Calculated properties

B2GP-PLYP-D3(BJ)//ωB97X-D3(BJ) predicts that gaseous Ru(C2H4)(CO) (name: carbonyl(ethylene)ruthenium) (remark: not checked against measurements; a ground state's spin is unsure) has an ionization energy without geometry relaxation of 7.28 eV, an adiabatic ionization energy of 7.23 eV and an electron affinity at the fixed neutral geometry of 0.65 eV.

PBE0-D3(BJ)//ωB97X-D3(BJ) gives gaseous Ni(NH3) (name: amminenickel) (remark: not checked against measurements; a ground state's spin is unsure; not a one-electron transition, so may not be a spectrum's first strong band) an ionization energy without geometry relaxation of 5.82 eV and an electron affinity at the fixed neutral geometry of 0.35 eV.

ωB97M-V//ωB97X-D3(BJ) predicts that gaseous GaEt (name: ethylgallium) has an ionization energy without geometry relaxation of 7.60 eV.

PBE0-D3(BJ)//ωB97X-D3(BJ) predicts that gaseous BH2(vinyl) (name: vinylborane) (remark: not checked against measurements) has an ionization energy without geometry relaxation of 10.84 eV, an adiabatic ionization energy of 9.76 eV, an electron affinity at the fixed neutral geometry of 0.26 eV, an adiabatic electron affinity of 0.48 eV and an anion VDE of 0.51 eV.

B2GP-PLYP-D3(BJ)//ωB97X-D3(BJ) predicts that gaseous TaCl(OEt) (name: chloro(ethoxo)tantalum) (remark: not checked against measurements; a ground state's spin is unsure) has an ionization energy without geometry relaxation of 7.23 eV, an adiabatic ionization energy of 7.01 eV, an electron affinity at the fixed neutral geometry of 0.76 eV, an adiabatic electron affinity of 0.84 eV and an anion VDE of 1.13 eV.

B2GP-PLYP-D3(BJ)//ωB97X-D3(BJ) predicts that gaseous CoMe (name: methylcobalt) (remark: not checked against measurements; spin-contaminated; an electronic state is unsure) has an ionization energy without geometry relaxation of 7.16 eV, an adiabatic ionization energy of 7.15 eV and an electron affinity at the fixed neutral geometry of 0.67 eV.

r²SCAN-D4//ωB97X-D3(BJ) predicts that gaseous SiPh (name: phenylsilicon) (remark: not checked against measurements) has an ionization energy without geometry relaxation of 6.86 eV, an adiabatic ionization energy of 6.65 eV, an electron affinity at the fixed neutral geometry of 1.36 eV, an adiabatic electron affinity of 1.44 eV and an anion VDE of 1.42 eV.

r²SCAN-D4//ωB97X-D3(BJ) predicts that gaseous As(NH2)3 (name: triaminoarsine) (remark: not checked against measurements) has an ionization energy without geometry relaxation of 8.55 eV and an adiabatic ionization energy of 7.83 eV.